FeMoCl6 [P-31m, No. 162], (10-10)-oriented surface; r2SCAN+U+rVV10; surface energy: 0.11 J/m^2
LaPd5 [P6/mmm, No. 191], (21-30)-oriented surface; DFT (r2SCAN); surface energy: 1.47 J/m^2
AlMoO4F [C2/c, No. 15], (10-2)-oriented surface; DFT (r2SCAN) (remark: perhaps lowered by a distortion); surface energy: 0.59 J/m^2
Cs4Pt(N3)2 [I-42d, No. 122], (321)-oriented surface; r2SCAN+rVV10; surface energy: 0.28 J/m^2
Ni5Pd2Cu [P4/mmm, No. 123], (102)-oriented surface; DFT (PBEsol); surface energy: 2.14 J/m^2
AgCuI2 [I-42d], (103) surface; r2SCAN+rVV10; surface energy: 0.26 J/m^2
Rb2HgP [R-3m, No. 166], (10-11)-oriented surface; DFT (r2SCAN); surface energy: 0.17 J/m^2
Tl9BiTe6 [I4/m, No. 87], (211)-oriented surface; r2SCAN+rVV10 (remark: perhaps lowered by a distortion); surface energy: 0.37 J/m^2